ordered CdSe0.5Te0.5 [No. 156]
functional: LDA (VWN)
theoretical E_gap: 0.0 eV

N3Sc2Ti [No. 164]
functional: HSE06
density of electronic states g(E) within roughly 0.2 eV on either side of the Fermi level: 0.167 states/eV per atom

CoGa2Ir [No. 123]
functional: MACE-MPA-0 (machine-learned potential)
cell volume per atom: 13 Å³ per atom

CoNiSi2Ti2 [No. 160], +1% biaxial strain in the (0001) plane
functional: PBEsol
remark: doubtful: the average over energy may be far from the value at the Fermi level itself, and can even change the other way
density of electronic states g(E) within roughly 0.2 eV on either side of the Fermi level: 0.686 states/eV per atom

Co3FePd [No. 1], Cm order
functional: EAM (force field)
cell volume per atom: 12 Å³ per atom

Ca4N2Se [No. 63]
functional: HSE06
maximum distance from N to its first-shell neighbors: 2.646 Å

CaK2Se2 [P-3m1]
functional: PET-OMAD-S (machine-learned potential)
elastic stiffness coefficient c44: 15.23 GPa
isotropic Poisson ratio (VRH): 0.290
aggregate compressional wave velocity VP: 3.498 km/s
polycrystalline transverse sound velocity: 1.902 km/s
ΘD (elastic): 201.6 K

Ge2Ni2PtW [No. 99]
functional: r2SCAN
ρ: 13.05 g/cm3
nearest-neighbor distance averaged over all atoms: 2.408 Å
unit-cell parameter a: 3.648 Å
cell parameter along the c axis: 6.133 Å
average Pt-site bond length (13 nearest neighbors): 2.862 Å